| compound | space group | functional | result |
|---|---|---|---|
| BaCO3 | P6_3mc | r2SCAN meta-GGA | optical dielectric constant 2.73; frequency of the lowest-lying optic mode at the zone centre 88 cm⁻¹; wavenumber of the highest vibrational mode at the Brillouin zone center with TO–LO splitting 1542 cm⁻¹; mean polar phonon frequency 166 cm⁻¹ |
| La2MgZrO6 | P2_1/c | r2SCAN meta-GGA | optical dielectric constant 4.46; frequency of the lowest-lying optic mode at the zone centre 86 cm⁻¹; wavenumber of the highest vibrational mode at the Brillouin zone center with TO–LO splitting 752 cm⁻¹; mean polar phonon frequency 154 cm⁻¹ |
| K2TlSb | Fm-3m | HSE06 hybrid DFT | optical dielectric constant 20.04; frequency of the lowest-lying optic mode at the zone centre -30 cm⁻¹; wavenumber of the highest vibrational mode at the Brillouin zone center with TO–LO splitting 129 cm⁻¹ |
| TeCl | C2/m | r2SCAN meta-GGA | optical dielectric constant 8.36 |
| Na2Be(N3)N | P2_1/c | r2SCAN meta-GGA | optical dielectric constant 3.12; minimum optical vibrational frequency 31 cm⁻¹; wavenumber of the highest vibrational mode at the Brillouin zone center with TO–LO splitting 2197 cm⁻¹ |
| Cs2YCuBr6 | Fm-3m | r2SCAN meta-GGA | optical dielectric constant 3.64; minimum optical vibrational frequency 27 cm⁻¹; wavenumber of the highest vibrational mode at the Brillouin zone center with TO–LO splitting 218 cm⁻¹; copper vibration frequency with the remaining atoms frozen 51 cm⁻¹ |
| ZnSe2S | Ama2 | r2SCAN meta-GGA | optical dielectric constant 7.27; frequency of the lowest-lying optic mode at the zone centre 28 cm⁻¹; wavenumber of the highest vibrational mode at the Brillouin zone center with TO–LO splitting 345 cm⁻¹; Pekar factor 1/ε_∞ − 1/ε_0 0.0324 |
| K2UZrO6 | Fm-3m | DFT-LDA | optical dielectric constant 5.01; frequency of the lowest-lying optic mode at the zone centre 24 cm⁻¹; wavenumber of the highest vibrational mode at the Brillouin zone center with TO–LO splitting 854 cm⁻¹; mean polar phonon frequency 207 cm⁻¹ |
| KAgO | I4/mmm | r2SCAN meta-GGA | optical dielectric constant 3.66; minimum optical vibrational frequency 47 cm⁻¹; wavenumber of the highest vibrational mode at the Brillouin zone center with TO–LO splitting 547 cm⁻¹; vibrational frequency of potassium moving in phase with its own copies 139 cm⁻¹ |
| Be(BF4)F | Cc | r2SCAN meta-GGA | optical dielectric constant 1.81 |
| Li3VS4 | I-42m | r2SCAN meta-GGA | optical dielectric constant 4.62; frequency of the lowest-lying optic mode at the zone centre 90 cm⁻¹; wavenumber of the highest vibrational mode at the Brillouin zone center with TO–LO splitting 515 cm⁻¹; mean polar phonon frequency 283 cm⁻¹ |
| ordered Ge0.75Si0.25AsSe | Pnn2 | r2SCAN meta-GGA | optical dielectric constant 8.45 |
| K2TaSbO6 | R-3m | r2SCAN meta-GGA | optical dielectric constant 4.35; frequency of the lowest-lying optic mode at the zone centre 131 cm⁻¹; wavenumber of the highest vibrational mode at the Brillouin zone center with TO–LO splitting 906 cm⁻¹; mean polar phonon frequency 209 cm⁻¹ |
| Ra2PbF6 | Imm2 | HSE06 hybrid DFT | optical dielectric constant 2.44; minimum optical vibrational frequency 61 cm⁻¹; highest vibrational frequency 332 cm⁻¹ |
| Ca3Ga2Ti3O12 | Ia-3d | r2SCAN meta-GGA | optical dielectric constant 3.86; frequency of the lowest-lying optic mode at the zone centre 112 cm⁻¹; wavenumber of the highest vibrational mode at the Brillouin zone center with TO–LO splitting 862 cm⁻¹ |
| RbSbTe2 | Fd-3m | r2SCAN meta-GGA | optical dielectric constant 11.81 |